Calculations on the In_Sn–Nb_Sn pair in rutile SnO2 (charge +1, spin 1/2, about Cs symmetry, nucleus: Sn with 6 O at 1.99 to 2.16 Å, 2.16 Å from the atom with the most spin) with HSE06 (remark: the isotropic part lacks core polarization) yield a principal ¹¹⁹Sn hyperfine value (smallest in size) of 107 MHz, a principal ¹¹⁹Sn hyperfine value (middle in size) of 111 MHz and a principal ¹¹⁹Sn hyperfine value (largest in size) of 122 MHz.